Calculated properties

Crystal & Symmetry & System & Functional & Remark & CBM depth below vacuum [eV] & experiment \\
\hline
cristobalite-like boron arsenate(100) & - & 4.6 Å slab & PBE0@PBE & - & 2.66 & - \\
zincblende SiSn(110) & - & slab thickness 8.5 Å, H-passivated & PBEsol & - & 3.41 & - \\
Mg4ZnO5(100) & C2/m, monoclinic & 17.2 Å slab & PBEsol & - & 4.03 & - \\
α-Sn & Fd-3m & (001) surface, 10.0 Å film, hydrogen-capped & PBE & - & 4.38 & - \\
Ga5P2As2Sb(010) & Cm, monoclinic & 8.0 Å slab & PBE0@PBE & - & 3.44 & - \\
Cd2SeTe(11-20) & R3m, rhombohedral & 4.5 Å slab & optB88-vdW & - & 3.59 & - \\
strontium diiodide (SrI2) & Pnma, orthorhombic & (100) slab, 12.6 Å slab & HSE06@PBE & - & 2.15 & - \\
Ga6Te5Se & - & sheet & revPBE+D3(BJ) & doubtful & 3.43 & - \\
boron monoarsenide (BAs) & - & neutral As antisite on the B site in a sheet, 32-site supercell & PBEsol & doubtful & 4.17 & - \\
ScGaAlN3 & I4mm & (110) surface, 6.5 Å film & PBE & - & 2.62 & - \\
hexagonal La2O3 & P-3m1 & (0001) surface, 12.1 Å film & PBEsol & - & 1.54 & La2O3 (P-3m1): electron affinity 1.9 eV \\
YScInN3 & - & (010) film, about 7 Å thick (on the ordered crystal's own axes), with Al for the outermost Y & PBE & - & 3.89 & - \\
rutile-type ZrO2 & P42/mnm & (001) surface, 8.1 Å film & LAK & - & 1.89 & ZrO2 (phase not stated): electron affinity 2.4 eV \\
sodium bismuth disulfide (NaBiS2) & R-3m, rhombohedral & (11-20) slab, 4.0 Å slab & PBEsol & - & 2.59 & - \\
TiGe2O6(001) & C2, monoclinic & 5.8 Å slab & LDA & - & 5.30 & - \\
MgZnSe2 & P63mc & (10-10) surface, 10.8 Å film & LDA & - & 4.77 & - \\